DFT results

When Gd3MgCd12 [P-6m2] is calculated with PET-OMat-S (machine-learned potential), the E_f is -0.22 eV per atom.
We ran GAM on Mn4Ni5 [I4/mmm] (remark: not the ground state) and found that its magnetization M is 1.87 Bohr magnetons per atom.
When Rh2AgGe [P4/mmm] (P4/mmm configuration, 67% heteroatomic pairs) is calculated with r²SCAN, the ρ is 10.98 g cm⁻³ and the average distance from each atom to its closest neighbor is 2.668 angstrom.
We ran AM05 on HfZrMo6N8 [Fmmm] and found that its DOS within ~0.4 eV of EF is 0.561 states/eV per atom.